Calculated properties

| compound | space group | functional | remark | volume [Å³ per atom] |
|---|---|---|---|---|
| orthorhombic Fe6 In2 Pb1 Sn3 | Imm2, no. 44 | HSE | not the ground state | 19.7 |
| monoclinic As1 Cr1 Mo1 P3 | Cm, no. 8 | GGA-PBEsol | - | 14.0 |
| trigonal S1 Zr2 | P-3m1, no. 164 | GGA-PBEsol | - | 19.7 |
| orthorhombic Ge1 Si1 Ta1 | Fmm2, no. 42 | GGA-PBEsol | - | 15.1 |
| tetragonal Nb1 Ta8 | I4/mmm, no. 139 | GGA-PBEsol | - | 17.7 |
| A15 Cr3Ru | Pm-3n | r²SCAN | - | 12.1 |
| trigonal Hg3 S2 Se1 | P3m1, no. 156 | Stillinger-Weber (force field) | - | 26.1 |
| monoclinic Al1 As2 In4 Sb3 | Cm, no. 8 | GGA-PBEsol | - | 30.8 |
| trigonal Dy2 O2 S1 | P-3m1, no. 164 | GGA-PBEsol | - | 15.9 |
| monoclinic Ag2 Al9 Cu4 | C2, no. 5 | PET-OMAD-S (machine-learned potential) | - | 14.6 |
| orthorhombic Bi1 Cd1 Sb1 Sn1 | I212121, no. 24 | PET-MAD-S 1.6 (machine-learned potential) | - | 36.5 |
| tetragonal As1 Co4 Ga2 Nb4 Sb1 | I-4, no. 82 | GGA-PBEsol | - | 15.5 |
| monoclinic Cd5 S1 Te4 | C2/m, no. 12 | r²SCAN | - | 26.9 |
| monoclinic C1 Ti1 Zr1 | C2/m, no. 12 | GGA-PBEsol | - | 14.8 |
| rhombohedral As1 Bi1 Sb6 | R3m, no. 160 | MACE-MPA-0 (machine-learned potential) | - | 31.9 |
| monoclinic Ag1 La8 Sn2 | C2/m, no. 12 | r²SCAN | - | 33.3 |
| monoclinic Nb1 Pt2 S1 Se2 Te3 | Cm, no. 8 | rev-vdW-DF2 | - | 24.1 |
| half-Heusler VRuSb | F-43m | GGA-PBEsol | - | 17.8 |
| hexagonal Co6 Hf1 Si6 | P6/mmm, no. 191 | GGA-PBEsol | - | 11.6 |
| hexagonal B2 Nb1 | P63/mmc, no. 194 | MS-B86bl | - | 9.9 |
| ZrTiPdIn | P4mm | r²SCAN+SOC | - | 18.6 |
| PtNi2Cu3 | P-6m2 | SevenNet-0 (machine-learned potential) | - | 12.3 |
| Ti2MoPt | P4/mmm | PET-OMAD-S (machine-learned potential) | - | 15.2 |
| monoclinic Al1 Bi2 Ga1 S4 | C2/m, no. 12 | MACE-MPA-0 (machine-learned potential) | - | 22.8 |